## the gas-phase reaction SiH2I2 → SiI2 + H2
ωB97M-V//PBE0-D3(BJ) results
remark: not checked against measurements
reaction enthalpy at 298 K: 135.5 kJ/mol

## gaseous TaF2Cl2⁺, singlet, cation of: dichlorodifluorotantalum
ωB97X-D3(BJ) results
zero-point energy: 0.207 eV
lowest harmonic wavenumber: 127 cm-1
highest harmonic wavenumber: 782 cm-1